## titanium cobalt nickel silicide (Ti2CoNi3Si6) (Amm2), [001] axis strained uniaxially by +2%
DFT-PBEsol results
longest Ni–neighbour distance in the first coordination sphere: 2.465 Å
⟨ε_⊥⟩: -0.725 %

## iron cobalt fluoride (FeCoF4) (Cmmm)
DFT-PBE results
cell parameter a: 6.690 Å
lattice constant b: 6.795 Å
unit cell dimension c: 3.233 Å
mass per unit volume: 4.312 g/cm3
mean NN distance: 2.023 Å

## platinum silicide (Pt2Si) (Pnma)
WC results
mean density of states in a window of roughly ±0.4 eV centred on E_F: 0.150 states/eV per atom

## Pb5C4Ge (Imm2)
DFT-r2SCAN results
mass per unit volume: 9.159 g/cm3
mean NN distance: 2.353 Å
cell parameter a: 3.830 Å
lattice constant b: 19.65 Å
unit cell dimension c: 5.574 Å
average Pb-site bond length (first coordination sphere): 2.331 Å